With HSE06+D3, we obtain for YOCl (space group R-3m) an elastic constant C33 of 31.91 GPa, an elastic constant C44 of 5.00 GPa and a Poisson's ratio (Voigt–Reuss–Hill average) of 0.293.

With DFT (PBEsol), we obtain for VPd (space group P4/mmm, No. 123) an elastic constant C33 of 358.8 GPa, an elastic constant C44 of 136.0 GPa, a frequency of the highest optical mode at Γ in the computed cell of 255.8 cm⁻¹, a Poisson's ratio (Voigt–Reuss–Hill average) of 0.294, an aggregate compressional wave velocity V_P of 6.159 km s⁻¹ and a S-wave velocity of the polycrystalline material of 3.327 km s⁻¹.

With hybrid DFT (HSE06), we obtain for BaMgSbH (space group P4/nmm, No. 129) an elastic constant C33 of 30.15 GPa, an elastic constant C44 of 29.31 GPa, a Poisson's ratio (Voigt–Reuss–Hill average) of 0.216, an aggregate compressional wave velocity V_P of 3.664 km s⁻¹, a S-wave velocity of the polycrystalline material of 2.205 km s⁻¹ and a Debye temperature Θ_D from the average sound velocity of 246.2 K.

Calculations on KGaSnS4 (space group I-4, No. 82) with DFT (PBEsol) yield an elastic constant C33 of 21.89 GPa, an elastic constant C44 of 8.73 GPa, a Poisson's ratio (Voigt–Reuss–Hill average) of 0.275, an aggregate compressional wave velocity V_P of 3.247 km s⁻¹, a S-wave velocity of the polycrystalline material of 1.808 km s⁻¹ and a Debye temperature Θ_D from the average sound velocity of 197.9 K.

With DFT (r2SCAN), we obtain for Ag2InGaS4 (space group P-3m1) an elastic constant C33 of 237.5 GPa, an elastic constant C44 of 1.09 GPa and a Poisson's ratio (Voigt–Reuss–Hill average) of 0.406.

With DFT (PBEsol), we obtain for Ca2Zn2GeSn (space group P-6m2) an elastic constant C33 of 38.94 GPa, an elastic constant C44 of 40.14 GPa, a Poisson's ratio (Voigt–Reuss–Hill average) of 0.206, an aggregate compressional wave velocity V_P of 4.320 km s⁻¹, a S-wave velocity of the polycrystalline material of 2.628 km s⁻¹ and a Debye temperature Θ_D from the average sound velocity of 307.2 K.

Calculations on Ag3TlGa2Se6 (space group I-4, No. 82) with DFT (r2SCAN) yield an elastic constant C33 of 62.37 GPa, an elastic constant C44 of 19.52 GPa, a Poisson's ratio (Voigt–Reuss–Hill average) of 0.369, an aggregate compressional wave velocity V_P of 3.497 km s⁻¹, a S-wave velocity of the polycrystalline material of 1.593 km s⁻¹ and a Debye temperature Θ_D from the average sound velocity of 179.8 K.

Calculations on MoN (space group P63/mmc) with DFT (PBEsol) yield an elastic constant C33 of 807.7 GPa, an elastic constant C44 of 237.0 GPa, a Poisson's ratio (Voigt–Reuss–Hill average) of 0.252, an aggregate compressional wave velocity V_P of 8.595 km s⁻¹, a S-wave velocity of the polycrystalline material of 4.949 km s⁻¹ and a Debye temperature Θ_D from the average sound velocity of 763.9 K.

Calculations on Zr2Ni4ZnAl (space group P-3m1, No. 164) with DFT (PBEsol) yield an elastic constant C33 of 248.5 GPa, an elastic constant C44 of 56.34 GPa, a Poisson's ratio (Voigt–Reuss–Hill average) of 0.335, an aggregate compressional wave velocity V_P of 5.684 km s⁻¹, a S-wave velocity of the polycrystalline material of 2.829 km s⁻¹ and a Debye temperature Θ_D from the average sound velocity of 390.9 K.

Calculations on Ru5Au (space group P4/mmm, No. 123) with DFT (PBEsol) yield an elastic constant C33 of 412.9 GPa, an elastic constant C44 of 163.9 GPa, a Poisson's ratio (Voigt–Reuss–Hill average) of 0.283, an aggregate compressional wave velocity V_P of 5.942 km s⁻¹, a S-wave velocity of the polycrystalline material of 3.271 km s⁻¹ and a Debye temperature Θ_D from the average sound velocity of 450.6 K.

Calculations on Li2BrI (space group P4/mmm) with DFT (LDA) yield an elastic constant C33 of 55.84 GPa, an elastic constant C44 of 17.74 GPa, a Poisson's ratio (Voigt–Reuss–Hill average) of 0.234, an aggregate compressional wave velocity V_P of 3.572 km s⁻¹, a S-wave velocity of the polycrystalline material of 2.105 km s⁻¹ and a Debye temperature Θ_D from the average sound velocity of 248.3 K.

With DFT (PBEsol), we obtain for MgInSnPb (space group P4mm, No. 99) an elastic constant C33 of 55.19 GPa, an elastic constant C44 of 14.87 GPa, a Poisson's ratio (Voigt–Reuss–Hill average) of 0.384, an aggregate compressional wave velocity V_P of 2.855 km s⁻¹, a S-wave velocity of the polycrystalline material of 1.240 km s⁻¹ and a Debye temperature Θ_D from the average sound velocity of 140.9 K.